Computed values

Q: What does PBEsol on HSE06 geometries give for the V_{Ga}-Mn_{Ga} complex in wurtzite gallium(III) nitride (charge -2, spin 3/2, about Cs symmetry, nucleus: Ga with 4 N at 1.94 to 1.96 Å, 3.21 Å from the atom with the most spin, mean of 2 alike) (remark: may be spin-contaminated; the isotropic part lacks core polarization)?
A: The gallium-69 contact hyperfine constant is 8.13 MHz and the Ga-69 dipolar hyperfine constant A_dip (A∥ = A_iso + 2A_dip) is 0.59 MHz.